Computed values

According to r2SCAN, K$_2$CePuO$_6$ in Fm$\bar{3}$m, cubic has a calculated E$_{gap}$ of 0.73 eV.

At the r2SCAN level, zirconium tin carbide MAX phase shows a C 2p PDOS per atom integrated over occupied states of 3.3 and a centroid of the occupied C 2p PDOS (E$_F$ = 0) of -3.50 eV.

At the r2SCAN + spin-orbit coupling level, antimony trifluoride (SbF$_3$) in Ama2, orthorhombic shows a valence-band spin-splitting energy of 24 meV, a valence-band spin-splitting coefficient α of 0.12 eV Å, an energy separation of the spin-split conduction bands of 230 meV and a conduction-band spin-splitting coefficient α of 0.99 eV Å.

At the r2SCAN level, Ca$_3$ZnAl$_3$ in C2/m, monoclinic shows an elastic shear modulus of 26.1 GPa, an elastic modulus of 65.2 GPa, a Poisson's ratio of 0.25, a D$_{calc}$ of 2.49 g/cm^3, a bulk modulus −V(∂P/∂V) of 43.3 GPa and a universal anisotropic index of 0.24.